Computed values

Crystal, Space group, System, Functional, Remark, Result, experimental value
EuNb2O6, #123, +2% [001] uniaxial strain, DFT-PBEsol, -, largest atomic spin magnetic moment 6.420 Bohr magnetons; elastic strain energy 5.125 meV atom⁻¹; σ_uniaxial (tensile > 0) 6.053 GPa, -
Co2PtPd, #47, nonmagnetic calculation, DFT-r2SCAN, -, atomic volume 13 A^3/atom, -
BaSrZrTiO6, #84, -, LAK, doubtful: it includes the strain energy of another functional's geometry, formation energy -3.5 eV atom⁻¹, -
MnSnBi, Fmmm, -, DFT (LDA), -, B_0 62 GPa, -
ZrTaNbN3, Imm2, +2.4% biaxial strain in the (001) plane, PET-OMAD-S (machine-learned potential), -, atomic volume 11 A^3/atom, -
KHTa2O6, #146, -, DFT-PBE, -, formation energy -2.2 eV atom⁻¹, -
Cs2S3, #36, -, HSE06@PBE, -, calculated band-gap energy 2.4 eV, -
Pd3Ni3Mn2N2, #99, +0.8% [001] uniaxial strain, DFT-PBE, -, lattice parameter a 3.995 Å; lattice parameter c 7.974 Å; crystal density 8.262 g/cc; mean NN distance 2.106 Å; shortest bond length from N to its first coordination sphere 1.843 Å; longest N–neighbour distance in the first coordination sphere 2.178 Å, -
Sc4GaAlAs6, #156, lattice fixed to that of In4GaAlAs6, HSE03, -, calculated band-gap energy 1.5 eV, -
Ca2OsGaO6, Fm-3m, -, MACE-MPA-0 (machine-learned potential), not the ground state, B_0 164 GPa, -
HfZr2TiO8, Pm, +1.2% shear strain between [010] and [100], DFT-PBE, -, calculated band-gap energy 2.3 eV, -
B1 PbSe, -, -, GW (G₀W₀@PBE), -, calculated E_g (direct) 0.444 eV, "smallest direct gap = 0.29 eV (rocksalt, 300 K)"